crystal & symmetry & theory & E$_{form}$ [eV per atom] \\
\hline
SrSnHfZrO6 & R3m & MACE-MPA-0 (machine-learned potential) & -3.03 \\